Calculated properties

## H-terminated Si(111) except at the reaction site, reaction Ge2H6(g) → Ge2H5* + H* (dissociative adsorption) at two neighbouring top atoms (bare Si and bare Si), 1.15 nm² supercell
RPBE//r2SCAN+rVV10 results
remark: not checked against measurements
adsorption energy before reaction (negative if bound): -0.01 eV
reaction energy (from the separated reactants to the product): -2.11 eV